First-principles data

Q: What does HSE06 give for orthorhombic LaWB4 (Cmmm)?
A: The density of states within about 0.4 eV of the Fermi level is 0.060 states/eV per atom.

Q: What does r2SCAN give for orthorhombic Zr3CuN (Cmcm)?
A: The energy of formation is -0.96 eV/atom.